Simulation summary

HSE06 predicts that a Si atom (bonded to 3 O at 1.64 Å and 1 Si at 2.43 Å; 1.4 Å into the amorphous SiO2 from the interface) in a stack of SiO₂/Si(001) (model 3) (remark: one small model of the interface) has an intrinsic-atomic-orbital (IAO) charge of Si (ground state) of 1.49 e.